With revPBE, we obtain for Ba4Te3S (space group Pm-3m) a mixing enthalpy with respect to Fm3̄m BaS and Fm3̄m BaTe of 58.23 meV/atom.